Simulation summary

rhombohedral TaTi₃V₆Cu₂ (space group R3m, #160) / SG4 (remark: doubtful: it includes the strain energy of another functional's geometry) / alloy formation enthalpy from the R3̄m parent compounds Ti₂V₃Cu and Ta₂V₃Cu: 2.949 meV atom⁻¹
rhombohedral TaTiV₃Cu (space group R3m, #160) / r2SCAN+SOC (remark: doubtful: it includes the strain energy of another functional's geometry) / alloy formation enthalpy from the R3̄m parent compounds Ti₂V₃Cu and Ta₂V₃Cu: 5.911 meV atom⁻¹